{"compound": "Ga3AlAs3Sb", "space_group": "R3m, rhombohedral", "method": "r2SCAN", "ΔHf [eV atom⁻¹]": -0.41}
{"compound": "MgZnSn2As4", "space_group": "I-4, tetragonal", "method": "MACE-MPA-0 (machine-learned potential)", "ΔHf [eV atom⁻¹]": -0.25}
{"compound": "HfZr2N", "space_group": "Immm, orthorhombic", "method": "PET-MAD-S 1.6 (machine-learned potential)", "ΔHf [eV atom⁻¹]": -1.00}
{"compound": "Ta3CN2", "space_group": "P-62m, hexagonal", "method": "r²SCAN+D3(BJ)-ATM", "ΔHf [eV atom⁻¹]": -1.05}
{"compound": "Lu2MoO6", "space_group": "I-42m, tetragonal", "method": "PBEsol", "ΔHf [eV atom⁻¹]": -2.91}
{"compound": "Na2BaSrSb2", "space_group": "P-4m2, tetragonal", "method": "N12", "ΔHf [eV atom⁻¹]": -0.57}
{"compound": "CuGaSn", "space_group": "F-43m, cubic", "method": "r2SCAN", "ΔHf [eV atom⁻¹]": 0.00}
{"compound": "Hg6SSe2Te3", "space_group": "Pm, monoclinic", "method": "MACE-MPA-0 (machine-learned potential)", "ΔHf [eV atom⁻¹]": -0.18}